Q: What does ωB97M-V/SMD//B3LYP-D4 with no outer waters give for aqueous [Cu(NH3)5]²⁺ (square pyramidal, doublet)?
A: The lowest Wiberg bond order from Cu to ammonia is 0.09 and the highest Wiberg bond order from Cu to ammonia is 0.23.

Q: What does a collision-limit estimate on PBE0-D3(BJ) give for the gas-phase reaction GaCl2(NH2) → GaCl2 + NH2 (remark: not checked against measurements)?
A: The upper limit of log10 k∞ (k∞ in s⁻¹) at 200 °C is -20.3, the upper limit of log10 k∞ (k∞ in s⁻¹) at 300 °C is -13.6 and the upper limit of log10 k∞ (k∞ in s⁻¹) at 400 °C is -9.0.

Q: What does rev-vdW-DF2 on r²SCAN+rVV10 geometries give for one CO molecule in SiOCN (amorphous, 11 at% H, model formula Si$_{40}$O$_{40}$N$_{18}$C$_{10}$H$_{14}$) (at one cell's bottleneck, in a ring of 11 Si, 1 C, 3 N and 7 O atoms, centred 2.24 Å from the nearest atom of the undisturbed glass, closest contact C to H 2.34 Å) (remark: not checked against measurements; the glass is a bond-switching model; for the intact gas, which may also react with the glass)?
A: The gas permeation barrier, taken as the maximum insertion energy along the easiest path through the glass with respect to the free gas is 0.24 eV and the diffusion energy barrier ΔE$_{diff}$ (top of the easiest pathway through the glass, with the lowest-energy site as zero) is 0.58 eV.

Q: What does rev-vdW-DF2//PBE0-D3(BJ) give for the gas-phase reaction MoO2Cl → MoO2 + Cl?
A: The ΔH_298K of reaction is 453.0 kJ mol⁻¹.

Task: estimate the binary-encounter-Bethe (BEB) theory on Hartree-Fock orbitals with an ωB97M-V threshold result for gaseous Zr(NMe2)(OH)2 (name: (dimethylamido)dihydroxozirconium) (remark: not checked against measurements; Hartree-Fock's electronic state may differ from DFT's).
Answer: electron collisional ionisation rate coefficient in a Maxwellian plasma with kT_e = 2 eV 1.4e-15 m³/s, electron collisional ionisation rate coefficient in a Maxwellian plasma with kT_e = 3 eV 6.1e-15 m³/s, electron collisional ionisation rate coefficient in a Maxwellian plasma with kT_e = 5 eV 2.7e-14 m³/s and electron collisional ionisation rate coefficient in a Maxwellian plasma with kT_e = 10 eV 1.2e-13 m³/s

Task: estimate the DD-r²SCAN result for the Sb–vacancy complex (Sb$_\text{Si}$–V$_\text{Si}$) in diamond cubic Si (total magnetic moment 0 μB for q = +1 and 1 μB for q = 0) (remark: the spin is unsure; such values missed their lab check).
Answer: vertical emission energy for radiative capture of an electron by the defect in charge state +1 0.88 eV, vertical optical ionization energy, electron to the conduction band, initial charge state 0 1.09 eV, vertical photoluminescence energy for hole capture at charge 0 0.06 eV and vertical absorption energy for exciting a valence band electron to the defect at charge +1 0.27 eV

Q: What does transition-state theory on RPBE//r²SCAN+rVV10 give for the etch step (*Ge)2(*GeH)GeF + HF(g) → (*Ge)2GeF2 + *GeH2 (HF breaking the Ge-Ge dimer bond) on Ge(100)-(2×1), with one H on each dimer atom (1.28 nm² cell) (remark: r2SCAN+rVV10 missed its lab check on barriers)?
A: The log10 of the reaction rate per free site in s⁻¹ from the gas phase at 1 Torr and 25 °C is -16.1, the log10 of the reaction rate per free site in s⁻¹ from the gas phase at 1 Torr and 250 °C is -7.7, the log10 of the reaction rate per free site in s⁻¹ from the gas phase at 1 Torr and 600 °C is -3.1 and the base-10 logarithm of the first-order rate constant in s⁻¹ for reaction of the adsorbed reactant at 25 °C is -9.1.

Task: estimate the HSE06-D3(BJ) on r²SCAN+rVV10 geometries result for an antiparallel bilayer of BN in Ab Cb stacking (sites labeled bottom to top, uppercase for anions and lowercase for cations) (remark: not checked against measurements; sensitive to the layer spacing, which this method didn't relax).
Answer: energy relative to Ab Ba stacking 5.87 meV per unit cell

Q: What does PBEsol on rescaled r²SCAN geometries give for N interstitial migration in cubic Mo (Im-3m, no. 229) (remark: the same calculation in r2SCAN missed its lab check on diffusivities)?
A: The E$_{m}$ (3D diffusion, without ZPE) is 0.87 eV and the 3D diffusion barrier with r2SCAN zero-point correction is 0.85 eV.

Q: What does ωB97X-D3(BJ) give for gaseous ZrMe2⁺ (doublet, cation of: dimethylzirconium)?
A: The zero-point energy is 1.822 eV.

Q: What does rev-vdW-DF2 give for the bond scission of adsorbed SiCl(CH$_{3}$)$_{2}$ that gives Si(CH$_{3}$)$_{2}$* and Cl* on iridium (111)?
A: The length of the breaking Si-Cl bond in the transition state is 2.56 Å, the absolute value of the transition-state imaginary frequency, frozen slab is 81 cm-1, the net Bader charge on the adsorbate in the activated complex is 0.49 e and the zero-point energy contribution to the forward activation barrier is -0.02 eV.

Q: What does transition-state theory with Eckart tunneling on PBE0-D3(BJ)//ωB97X-D3(BJ) give for the gas-phase reaction HfI4 + Si(OH)2(OSiH3)2 → Hf(OSi(OH)(OSiH3)2)I3 + HI (second reactant: a molecular model of a geminal silanol; surface modeled: silica) (remark: not checked against measurements; another of the model's groups binds in the highest saddle, which may lie too low; overstated, as the saddle lies below the reactants)?
A: The log10 of the bimolecular rate constant in cm³/(molecule·s) at 100 °C (high-pressure limit) is -14.9, the log10 of the bimolecular rate constant in cm³/(molecule·s) at 200 °C (high-pressure limit) is -15.3, the log10 of the bimolecular rate constant in cm³/(molecule·s) at 300 °C (high-pressure limit) is -15.6 and the log10 of the bimolecular rate constant in cm³/(molecule·s) at 400 °C (high-pressure limit) is -15.8.